Calculated properties

compound & system & theory & remark & result \\
\hline
subsurface F (interstitial) at stepped Ir(211) & the most weakly bound atom of an adsorbed layer of 5.5 F atoms/nm² (4 per cell), with the others left on the surface, most stable site up to 2.15 Å deep & rev-vdW-DF2 & this method missed its lab check on pure metals; a host atom moved far off its site; metastable, as a structure with a displaced host atom lies lower & energy with respect to surface-adsorbed F 4.81 eV \\
MoCl$_{4}$ on CH$_{3}$-precovered (6.5 nm⁻²) Si-terminated tetragonal MoSi$_{2}$(112) & 1.24 nm² cell & optB88-vdW//rev-vdW-DF2 & the same calculation in rev-vdW-DF2 missed its lab check on clean surfaces; the surface itself rearranges; the layer rearranges into a higher form than its reference, and a lower one may exist; it may split as it lands; the layer has a lower arrangement that the search missed; may include a further rebuilding of the surface & change in adsorption energy relative to the clean surface (positive = weaker binding) 1.77 eV \\
first transition state in the aqueous cleavage of the Si-Si bond of SiH2-SiH2 in the ring SiH2(SiH2)5 (a cluster model of amorphous silicon) by HF & 3 further explicit waters, etchant at 1 mol/L, associative path; at this point: Si-F forms and 2 H transfers & B3LYP-D4/C-PCM & - & silicon–silicon separation along the bond to the leaving group 2.453 angstrom; absolute value of the imaginary frequency 332 cm^-1; incipient Si–F bond length 1.959 angstrom; ∠(forming bond, bond to LG) 175 ° \\
(0001) surface of GaN with an Cl : top-Ga ratio of 3 : 4 & reaction Ga(acnac)* + Cl* + Hacnac(g) → Ga(acnac)2* + HCl(g) (acnac = 4-iminopent-2-en-2-olate) at a top Ga atom (originally bonded to 3 N and 2 Cl), 1.05 nm² cell & ωB97M-V//r2SCAN+rVV10 & not checked against measurements; a state is an ion pair, not a neutral adsorbed molecule; a state may be metastable; crowded by its periodic images; the polar slab has an unscreened field & reaction energy of the ligand's uptake 2.60 eV \\
bare TiN(100) surface & one impact of a neutral 5 eV H atom, incident along the normal, on a line that passes 1.08 Å from N at the top and 1.12 Å from Ti 0.2 Å below the top, slab at 0 K & r2SCAN molecular dynamics & not checked against measurements; one trajectory, not a mean; leaves out the loss to the electrons, which may be larger & H reflection angle (from the surface normal) 33 °; change in flight direction of the H projectile on reflection 147 ° \\
gaseous GaMe2(OSiMe3) & name: dimethyl(trimethylsiloxo)gallium & binary-encounter-Bethe (BEB) theory on Hartree-Fock orbitals with an ωB97M-V threshold & this method missed its lab check & peak value of the total electron ionisation cross-section Q$_{ion}$ 21.7 Å² \\
a 3-atom Fe cluster on bare GaAs(110) & unreacted with the surface & rev-vdW-DF2 & the same calculation in r2SCAN+rVV10 missed its lab check; an atom lies within the surface; rests on an intact structure that is metastable against reacting with the surface; its magnetic state differs between methods & heaped or upright minus flat-lying energy difference -0.32 eV \\
amorphous SiO_x network with stoichiometry x = 1.5 (represented by Si$_{44}$O$_{66}$) & one NH3 molecule & transition-state theory on rev-vdW-DF2 on r2SCAN+rVV10 geometries & not checked against measurements; the glass is a bond-switching model; for the intact gas, which may also react with the glass; uncertain by an order of magnitude or more; a real film may be far more permeable; in some cells a lower path may be missing, or the gas only turns or shifts at the saddle, or one of the path's saddles is unconfirmed, so the barrier may be too low & log10 of the permeability coefficient in mol/(m·s·Pa) at infinite dilution and 200 °C, median over 5 simulation cells -24.5; log10 of the permeability coefficient in mol/(m·s·Pa) at infinite dilution and 400 °C, median over 5 simulation cells -22.0; log10 of the permeability coefficient in mol/(m·s·Pa) at infinite dilution and 900 °C, median over 5 simulation cells -19.1 \\
a-In–Ga–Zn–O with cation ratio In:Ga:Zn = 5:1:3 & O atom (bonded to 3 In and 1 Zn; 3.13 Å from the defect) at interstitial H (charge -1; as a hydroxyl; nearest metals In at 2.5 Å, In at 2.5 Å, Zn at 2.5 Å, In at 2.6 Å and In at 2.7 Å) & HSE06 on r2SCAN geometries & such values missed their lab check; a learned potential made the glass; it may ionize in a larger cell; metals trap two of the electrons, and in HSE06 such forms are almost never as stable as charge +1; includes a lasting rearrangement of the glass & oxygen-17 quadrupolar coupling C_Q 2.07 MHz \\
layered hexagonal polymorph of ZnS with its layers kept planar & stress-free & r2SCAN+rVV10 & not checked against measurements & energy referenced to the wurtzite polymorph 349.7 meV per formula unit \\
reaction cyclo[CCCHCHCH]* → CHCHCHCC* on Al/Cu-terminated η2-CuAl(001) (axes b < c < a) & - & RPBE//rev-vdW-DF2 & not checked against measurements; the surface itself rearranges & reaction energy with each species adsorbed separately 1.43 eV \\
O vacancy with extra NH, near the a-La$_{2}$O$_{3}$/a-SiO$_{2}$ interface & 0.5 Å into the amorphous La2O3 from interface 1 & DFT-r2SCAN & one site in one model; a metastable level in HSE06; the passivant doesn't stay bonded at the defect; an unsure charge correction; its depth differs with its charge; the same calculation in HSE06 missed its lab check & (+3/+2) charge transition level above the VBM of amorphous La$_{2}$O$_{3}$ 1.09 eV \\
amorphous Nb2O5 & reaction Nb-O + NH3 → Nb-NH2 + H-O of one molecule with one Nb-O bond, at one 1.84 Å bond picked for a low transition state, with the attacked Nb bonded to 5 O, and the leaving O to 2 Nb at an angle of 132° to the bond & PBE0-D3(BJ) on r2SCAN+rVV10 geometries & the same calculation in r2SCAN+rVV10 missed its lab check on reaction energies; a learned potential made the glass; other bonds change too; the search is unsure in glasses with a metal & E(product) − E(empty glass) − E(free molecule) -1.17 eV \\
Al(C$_{2}$H$_{5}$)I* → AlI* + C$_{2}$H$_{5}$* on D0₂₃ ZrAl$_{3}$(110) (Al-terminated) & - & rev-vdW-DF2 & this method missed its lab check & activation energy (E$_{a}$) relative to the adsorbed reactant state 0.45 eV \\
interstitial F at the metastable form of the coincidence interface of tetragonal MoSi2(110) with O-terminated α-quartz SiO2(0001) & one solute atom per 1.59 nm², matched at 9:7 surface cells, rotated by 19°, SiO2 strained by 4.4% and 4% & RPBE & the same calculation in r2SCAN missed its lab check; an idealized interface, with no sites tried inside the SiO2; the partner has distorted; the clean interface may be only metastable; the conductor would break within itself first; the fracture surfaces are metastable; the bare oxygen-rich face may have a lower form & free-surface minus interface segregation energy per solute atom (Rice-Wang, negative = embrittling), with the solute on the MoSi$_{2}$ fracture surface -0.45 eV \\
SiH(CH$_{3}$)$_{3}$* → Si(CH$_{3}$)$_{3}$* + H* on Mo(110) precovered with 7.1 CH$_{3}$/nm² & 1.12 nm² cell & harmonic transition-state theory on rev-vdW-DF2 & this method missed its lab check on clean surfaces' barriers; any barrier to entering the layer is left out; may be too fast, as any rise to the separated fragments isn't counted & log10(s$_{r}$) at 300 °C, with s$_{r}$ the reactive sticking coefficient without blocking by the layer -6.2 \\